{"compound": "TiSc2BaO6", "space_group": "Imm2", "method": "MACE-MPA-0+D3(BJ) (machine-learned potential)", "bulk modulus [GPa]": 123}